First-principles data

monoclinic AlNbO4(100) surface (No. 4) (14.6 Å film) was studied in DFT-r2SCAN, where its ionization energy equals 7.81 eV.

Within DFT-PBEsol, a (100) slab of ZrO2 (about 8 Å thick, with Se for the outermost O) is found to have an ionization energy of 6.43 eV.

Within DFT-r2SCAN, a two-dimensional structure of Janus PtSSe (No. 156) (1 layer) (remark: doubtful) is found to have an ionization energy of 6.64 eV.

A two-dimensional structure of SnGeBi2Sb2Te8 was studied in DFT-PBEsol (remark: doubtful), where its ionization energy equals 4.54 eV.

Within optB88-vdW, the (10-10) surface of PdTe2 (P-3m1) (3.5 Å film) is found to have an ionization energy of 4.49 eV.

Within DFT-PBEsol, monoclinic Sr4CuCoN4(100) surface (No. 12) (6.2 Å film) is found to have an ionization energy of 2.03 eV.

Within DFT-PBEsol, orthorhombic MgZn2Te3(100) surface (No. 44) (8.7 Å film) is found to have an ionization energy of 5.42 eV.

Within DFT-PBE, monoclinic MgZnO2(010) surface (No. 12) (7.6 Å film) is found to have an ionization energy of 4.83 eV.

Within optB88-vdW, a (10-10) film of Al5GaN6 (about 9 Å thick ({11-20} on the underlying hexagonal axes), with Sc for the outermost Al) is found to have an ionization energy of 4.05 eV.

The (11-20) surface of GaAlN2 (P3m1) (6.3 Å film) was studied in DFT (LDA), where its ionization energy equals 6.14 eV.

A neutral Se-on-Te antisite (Se(Te)) (site 2 of 8) in a sheet of Bi5SbSeTe8 (30-atom cell) was studied in HSEsol (remark: doubtful: the reference from which the result counts may be unsound), where its ionization energy equals 5.78 eV.

Within RPBE, monoclinic Ge2SiC3(010) surface (No. 8) (9.6 Å film) is found to have an ionization energy of 4.52 eV.